First-principles data

* Al3InP4 (space group Pm), at a pressure of 0.5 GPa: PBEsol (remark: doubtful) average electron effective mass 0.31 mₑ